Simulation summary

crystal, system, functional, d(As–Ge) at the TS (bond formed) [Å], d(H–Ge) at the TS (bond formed) [Å], TS bond length of the As–H bond that is cleaved [Å], lower bound on the imaginary frequency of the transition state [1/cm]
"hydrogen-passivated (2×1) reconstruction of the silicon (001) surface, outside the reaction site", "reaction AsH3(g) → AsH2* + H* (dissociative adsorption) at the two atoms of one dimer (bare Ge and bare Ge), 2.36 nm² slab cell", r2SCAN+rVV10, 2.48, 2.11, 1.66, 808
clean Ge(001)-2×1, "reaction AsH2C(CH3)3(g) → AsHC(CH3)3* + H* (dissociative adsorption) at the two atoms of one dimer (bare Ge and bare Ge), 2.56 nm² cell", r2SCAN+rVV10, 2.45, 2.04, 1.69, 702